Simulation summary

formula & space group & theory & density of states at the Fermi level [per eV per atom] \\
\hline
Pd12Pt3In & P4/mmm & r²SCAN & 1.37 \\
LaCo3B & Imma & r²SCAN & 0.61 \\
Cr2Ni6Ir & Fmmm & r²SCAN & 1.26 \\
Mg2HfIn4 & Cmmm & r²SCAN & 0.36 \\
WCoB & Pnma & r²SCAN & 0.20 \\
KHf4CN4 & R-3m & r²SCAN & 0.091 \\
Ti3Rh4Cu & R-3m & r²SCAN & 0.64 \\
Sr2PtCmO6 & P21/c & r²SCAN & 0.69 \\
Y3BSe2 & Fddd & r²SCAN & 0.16 \\
AgNi2O4 & R-3m & r2SCAN+U & 0.42 \\
HfTiPdCu & P4mm & r²SCAN & 0.53 \\
Au4Ga3Sb3 & P3m1 & r²SCAN & 0.34 \\
Co4AuAl5 & P4/mmm & r²SCAN & 0.24 \\
U3Np2PuN6 & C2/m & r²SCAN & 0.56 \\
ScMgHfZr3 & P21/m & r²SCAN & 0.80 \\
NbZn5 & Cmmm & r²SCAN & 0.27 \\
Zr2Co4P3 & P-62m & r²SCAN & 0.37 \\
Sc4FeIn3 & P4/mmm & r²SCAN & 0.55 \\
SrLaIn4 & F-43m & r²SCAN & 0.58 \\
Y4PSe3 & I4/mmm & r²SCAN & 0.37 \\
CoPt9In2 & P4/mmm & r²SCAN & 0.75 \\
Sr2Pd21As6 & Fm-3m & r²SCAN & 0.28 \\
Ba2PdGa3 & Fmmm & r²SCAN & 0.57 \\
La2AuZn & Pmma & r²SCAN & 0.78 \\